Calculated properties

When Sc2IrNi2Pt [#15] is calculated with LDA (remark: doubtful: it includes the strain energy of another functional's geometry), the formation energy is -0.8 eV atom⁻¹.